crystal; space group; method; volume [Å³ per atom]
CaMnIrO4; P2/m; DFT-PBEsol; 12.1
PbGeGa2F10; C2; DFT-PBEsol; 14.8
orthorhombic Ni3Co4; Immm; PET-OMat-S (machine-learned potential); 10.8
tetragonal cobalt monotelluride (CoTe); P4/nmm; r2SCAN+rVV10; 20.8